We ran DD-RSH-CAM on Al substituting for Bi in rhombohedral bismuth triselenide in No. 166 (remark: a further charge may be stable; this method missed its lab check) and found that its only stable charge is 0.00 e.
When Pb on Ge's site in Ge4SeS3 in P-1 (an ordered alloy, on the 2i site with 3 S neighbours at a mean 2.44 Å) is calculated with DD-RSH-CAM, the only stable charge is 0.00 e.
We ran DD-RSH-CAM on the point defect Pd_i in 2H-MoTe2 (remark: a lower state may be missing; a further charge may be stable; this method missed its lab check) and found that its only stable charge is 0.00 e.
We ran DD-RSH-CAM on Hf on Ge's site in rutile GeO2 in P42/mnm (remark: a further charge may be stable) and found that its only stable charge is 0.00 e.
We ran DD-RSH-CAM on the point defect Cd_Zn in ordered ZnSe0.25S0.75 in P-43m (ordered alloy) (remark: a further charge may be stable) and found that its only stable charge is 0.00 e.
We ran r2SCAN+rVV10 with HSE06 band edges on the point defect Bi_Sb in rhombohedral Sb2Te3 (remark: this method missed its lab check) and found that its only stable charge is 0.00 e.
We ran HSE06 hybrid DFT on the point defect In_Al in ordered AlSb0.5As0.5 in P-4m2 (ordered alloy) and found that its only stable charge is 0.00 e.
We ran HSE06 hybrid DFT on the point defect Co_Mg in ordered Mg0.25Zn0.75Se in P-43m (ordered alloy) (remark: this method missed its lab check) and found that its only stable charge is 0.00 e.
When the point defect Pt_i in zinc-blende GaSb is calculated with r2SCAN+rVV10 with HSE06 band edges (remark: a lower state may be missing; a further charge may be stable), the only stable charge is 0.00 e.
We ran DD-RSH-CAM on the point defect Al_Sb in orthorhombic Sb2Se3 in Pnma (Wyckoff 4c, CN = 5 (Se), d_avg = 2.84 Å) (remark: a further charge may be stable) and found that its only stable charge is 0.00 e.
When Bi on As's site in InAl3As4 in P-43m (an ordered alloy) is calculated with HSE06 hybrid DFT, the only stable charge is 0.00 e.
When Sc on Ga's site in zinc-blende GaP in F-43m is calculated with r2SCAN with HSE06 band edges, the only stable charge is 0.00 e.
We ran DD-RSH-CAM on La on Al's site in Al8SbAs7 in F-43m (an ordered alloy, on the 16e site with 4 As neighbours at a mean 2.48 Å) (remark: a lower state may be missing; a further charge may be stable) and found that its only stable charge is 0.00 e.
When the point defect P_Bi in rhombohedral Bi2Te3 is calculated with r2SCAN+rVV10 with HSE06 band edges (remark: this method missed its lab check), the only stable charge is 0.00 e.